Formula; Space group; System; Theory; Phonon frequency below which 50% of the heat is carried for a grain size of 100 nm [cm-1]; Phonon frequency below which 90% of the heat is carried for a grain size of 100 nm [cm-1]
HoTaO4; P2/c; at 300 K; r2SCAN meta-GGA; 85; 365
SNAS (Sr3Al3NbSi2O14); -; at 600 K; r2SCAN meta-GGA; 77; 484